With DFT (r2SCAN), we obtain for ScHfAu2 (Fm-3m) a formation energy of -0.6 eV/atom.

Calculations on PdCeP (#194) with AM05 yield a formation energy of -1.2 eV/atom.